compound, space group, theory, net spin moment [μB/atom]
Cd3IrO6, No. 148, DFT-r2SCAN, 0.00
HgIn2Se3, No. 51, r2SCAN+rVV10, 0.00
CaCl4Rb2, No. 139, r2SCAN+rVV10, 0.00
Mo7S16Zr, No. 8, r2SCAN+D4, 0.00
Mn4Ge, I4/m, DFT-r2SCAN, 0.00
Cu2HgSSnTe3, No. 8, DFT-r2SCAN, 0.00
GeLiY, No. 189, r2SCAN+rVV10, 0.00
Mn3RhSc2Si4, No. 115, DFT-r2SCAN, 0.14